Simulation summary

[r²SCAN+rVV10 with HSE06 band edges] K2SiF6(110) covered by CuInS2(110): valence band offset of CuInS2 with respect to K2SiF6 = 5.04 eV, conduction band offset of CuInS2 with respect to K2SiF6 = -3.98 eV
[r²SCAN+rVV10 with HSE06 band edges] MoSe2(0001) covered by PbTi3O7(001): valence band offset of PbTi3O7 with respect to MoSe2 = -1.67 eV, conduction band offset of PbTi3O7 with respect to MoSe2 = 0.217 eV
[r²SCAN+rVV10 with HSE06 band edges] cubic CsPbBr3(100) covered by Cu2HgSiTe4(001): valence band offset of Cu2HgSiTe4 with respect to CsPbBr3 = 0.351 eV, conduction band offset of Cu2HgSiTe4 with respect to CsPbBr3 = 0.0228 eV
[r²SCAN+rVV10 with HSE06 band edges] SrO(100) covered by KLaO2(10-14): valence band offset of KLaO2 with respect to SrO = 0.0214 eV, conduction band offset of KLaO2 with respect to SrO = 0.377 eV
[r²SCAN+rVV10 with HSE06 band edges] ZnO(10-10) covered by NdGaO3(110) (remark: 4f levels left out): valence band offset of NdGaO3 with respect to ZnO = -0.846 eV, conduction band offset of NdGaO3 with respect to ZnO = 2.31 eV
[r²SCAN+rVV10 with HSE06 band edges] AgScSe2(10-10) covered by Na4OI2(001): valence band offset of Na4OI2 with respect to AgScSe2 = 0.108 eV, conduction band offset of Na4OI2 with respect to AgScSe2 = 2.48 eV
[r²SCAN+rVV10 with HSE06 band edges] I4/mmm Ba2ZnN2(101) on F-43m GaAs(111)B, fit 3: valence band offset of Ba2ZnN2 with respect to GaAs = -1.32 eV, conduction band offset of Ba2ZnN2 with respect to GaAs = -1.44 eV
[r²SCAN+rVV10 with HSE06 band edges] HfS3(001) covered by Cs2TeCl6(100), fit 2: valence band offset of Cs2TeCl6 with respect to HfS3 = 0.840 eV, conduction band offset of Cs2TeCl6 with respect to HfS3 = 2.09 eV
[r²SCAN+rVV10 with HSE06 band edges] P-3m1 Nd2O3(01-11) on Fd-3m Ge(111), fit 2 (remark: 4f levels left out): valence band offset of Nd2O3 with respect to Ge = -3.49 eV, conduction band offset of Nd2O3 with respect to Ge = 1.11 eV
[r²SCAN+rVV10 with HSE06 band edges] I-42d ZnGeAs2(100) on Pm-3m SrTiO3(100), fit 2: valence band offset of ZnGeAs2 with respect to SrTiO3 = 2.71 eV, conduction band offset of ZnGeAs2 with respect to SrTiO3 = 0.399 eV
[r²SCAN+rVV10 with HSE06 band edges] BaSnO3(100) covered by Te(10-10): valence band offset of Te with respect to BaSnO3 = 2.19 eV, conduction band offset of Te with respect to BaSnO3 = 0.0133 eV
[r²SCAN+rVV10 with HSE06 band edges] LiO(11-20) covered by cubic ZnS(110): valence band offset of ZnS with respect to LiO = 0.606 eV, conduction band offset of ZnS with respect to LiO = -0.352 eV
[r²SCAN+rVV10 with HSE06 band edges] GaAs(110) covered by AlInAs2(100) [zincblende (110)]: valence band offset of AlInAs2 with respect to GaAs = -0.138 eV, conduction band offset of AlInAs2 with respect to GaAs = -0.0457 eV
[r²SCAN+rVV10 with HSE06 band edges] cubic CdS(111)A covered by MgO2H2(0001): valence band offset of MgO2H2 with respect to CdS = 0.990 eV, conduction band offset of MgO2H2 with respect to CdS = 5.42 eV
[r²SCAN+rVV10 with HSE06 band edges] SnO2(101) covered by Bi2O2Te(112): valence band offset of Bi2O2Te with respect to SnO2 = 2.97 eV, conduction band offset of Bi2O2Te with respect to SnO2 = 0.318 eV
[r²SCAN+rVV10 with HSE06 band edges] Ba4As2O(001) covered by BeTe(110): valence band offset of BeTe with respect to Ba4As2O = -1.07 eV, conduction band offset of BeTe with respect to Ba4As2O = 0.186 eV
[r²SCAN+rVV10 with HSE06 band edges] Mg2NF(001) covered by Ba2ZrO4(001): valence band offset of Ba2ZrO4 with respect to Mg2NF = -1.49 eV, conduction band offset of Ba2ZrO4 with respect to Mg2NF = -0.548 eV
[r²SCAN+rVV10 with HSE06 band edges] GaAs(110) covered by LaInO3(100): valence band offset of LaInO3 with respect to GaAs = -2.82 eV, conduction band offset of LaInO3 with respect to GaAs = 0.222 eV
[r²SCAN+rVV10 with HSE06 band edges] CaF2(111) covered by TeO2(110): valence band offset of TeO2 with respect to CaF2 = 2.75 eV, conduction band offset of TeO2 with respect to CaF2 = -2.62 eV
[r²SCAN+rVV10 with HSE06 band edges] WSe2(0001) covered by Rb2Te(111), fit 2: valence band offset of Rb2Te with respect to WSe2 = 0.780 eV, conduction band offset of Rb2Te with respect to WSe2 = 1.89 eV
[r²SCAN+rVV10 with HSE06 band edges] Si(100) covered by Ca2GeO4(010), fit 2: valence band offset of Ca2GeO4 with respect to Si = -3.73 eV, conduction band offset of Ca2GeO4 with respect to Si = 0.609 eV
[r²SCAN+rVV10 with HSE06 band edges] CuInSe2(110) covered by Y2Si2O7(010): valence band offset of Y2Si2O7 with respect to CuInSe2 = -2.46 eV, conduction band offset of Y2Si2O7 with respect to CuInSe2 = 3.42 eV
[r²SCAN+rVV10 with HSE06 band edges] Cmcm CaSO4(100) on I4/mmm Bi2O2Te(101): valence band offset of CaSO4 with respect to Bi2O2Te = -4.76 eV, conduction band offset of CaSO4 with respect to Bi2O2Te = 3.25 eV
[r²SCAN+rVV10 with HSE06 band edges] CaSnF6(11-20) covered by CaO(100): valence band offset of CaO with respect to CaSnF6 = 4.67 eV, conduction band offset of CaO with respect to CaSnF6 = 2.01 eV